## CsRbNbI$_6$ in C2
HSE06 results
largest absolute integrated magnetization in any Nb atomic sphere: 0.79 μ_B

## InTiSn2Cl8 in P-1
HSE06 results
largest absolute integrated magnetization in any Ti atomic sphere: 0.82 μ_B